LAK predicts that yttrium orthoaluminate (YAlO3) (space group Imma) (remark: doubtful: it includes the strain energy of another functional's geometry) has an E_f of -3.64 eV per atom. Experiment gives YAlO3 (perovskite, Pnma) a formation enthalpy of -3.7589 eV/atom (298 K).

MACE-MPA-0 (machine-learned potential) predicts that HfTiTe4 (space group P-4m2) has an E_f of -0.43 eV per atom.